Formula	Space group	Theory	Computed smallest direct gap [eV]
monoclinic Cd2Pb3Se2Te3	Cm	DFT (PBE)	1.267